amorphous InGaZnO4, O atom (bonded to 3 Ga; 3.64 Å from the defect) at interstitial H (charge -1; as a hydroxyl; nearest metals Ga at 2.3 Å, In at 2.8 Å, In at 2.9 Å, In at 3.2 Å and In at 3.3 Å) by r²SCAN (remark: such values missed their lab check; a learned potential made the glass; it may ionize in a larger cell; metals trap two of the electrons, and in HSE06 such forms are almost never as stable as charge +1) -> quadrupole coupling C_Q of ¹⁷O 3.87 MHz, field-gradient asymmetry η 0.27